Simulation summary

NbAl5 [P6_322] was studied in PBEsol+DMFT, where its largest long-lived d-shell local moment in the paramagnetic state equals 0.227 Bohr magnetons, its maximum equal-time d-shell moment equals 1.766 Bohr magnetons and its quasiparticle mass renormalization equals 1.092.